DFT results

* Li2CeTmSe4 (P2/m, no. 10): r2SCAN atomic volume 24 A^3/atom
* C15H20BrNO3 (P21): r2SCAN+rVV10 atomic volume 9 A^3/atom
* RaNb2F11 (Ibam): r2SCAN atomic volume 18 A^3/atom
* K2Np2Se5 (Cmce): r2SCAN+rVV10 atomic volume 28 A^3/atom
* MgCr3(SO4)6 (P1): r2SCAN+U atomic volume 13 A^3/atom
* ScAg2Si2 (I4/mmm, no. 139): r2SCAN atomic volume 17 A^3/atom
* FeNi4Ga (C2/m, no. 12): r2SCAN atomic volume 11 A^3/atom
* AcAlWO6 (P-31c, no. 163): r2SCAN atomic volume 13 A^3/atom